{"compound": "Ti₃Te₄", "system": "(110)-cut slab, ~7 Å thick, outermost Te replaced by Se", "method": "LDA", "calculated E_gap [eV]": 0.00}
{"compound": "NbWMo2C2", "space_group": "P21", "system": "(001) surface, 18.2 Å film", "method": "GGA-PBEsol", "calculated E_gap [eV]": 0.00}
{"compound": "monoclinic Ag₃Au₂Pd₂(100) surface", "space_group": "C2/m, no. 12", "system": "slab thickness = 8.8 Å", "method": "r²SCAN+SOC", "calculated E_gap [eV]": 0.00}
{"compound": "monoclinic FeAsTe(010) surface", "space_group": "P2₁/c, no. 14", "system": "slab thickness = 9.1 Å", "method": "HSE", "calculated E_gap [eV]": 0.75}
{"compound": "rhombohedral Rb₄SSe(112̄0) surface", "space_group": "R3̄m, no. 166", "system": "slab thickness = 5.5 Å", "method": "r²SCAN", "calculated E_gap [eV]": 2.04}
{"compound": "monoclinic GeSi₂C₃", "space_group": "Cm, no. 8", "method": "HSE", "calculated E_gap [eV]": 1.22}
{"compound": "tetragonal TaRb₂FrTe₄(100) surface", "space_group": "I4̄2m, no. 121", "system": "slab thickness = 8.7 Å", "method": "HISS", "calculated E_gap [eV]": 2.33}
{"compound": "orthorhombic VTaGe(010) surface", "space_group": "Pnma, no. 62", "system": "slab thickness = 3.4 Å", "method": "HSE", "calculated E_gap [eV]": 0.00}
{"compound": "Ru2CoNi2Al3", "space_group": "R3m", "system": "(11-20) surface, 4.1 Å film", "method": "BLYP", "calculated E_gap [eV]": 0.00}
{"compound": "monoclinic Ag₃ScAsPO₈", "space_group": "Cm, no. 8", "method": "vdW-DF-cx", "calculated E_gap [eV]": 1.13}
{"compound": "tetragonal CuNi₂Ti(110) surface", "space_group": "P4/mmm, no. 123", "system": "slab thickness = 6.4 Å", "method": "r²SCAN", "calculated E_gap [eV]": 0.00}
{"compound": "LaNiGe2", "space_group": "Cmcm", "method": "GGA-PBEsol", "calculated E_gap [eV]": 0.00}